Calculated properties

We ran PBE on monoclinic Cs$_7$K$_5$In$_2$As$_6$ (Pm) and found that its mean distance from Cs to its 11 nearest neighbours is 3.998 Å and its mean distance from K to its 11 nearest neighbours is 3.873 Å.
When calcite-type CoCO$_3$ is calculated with B3LYP, the calculated gap between filled and empty levels is 4.280 eV and the largest spin moment on one atom is 2.715 μB.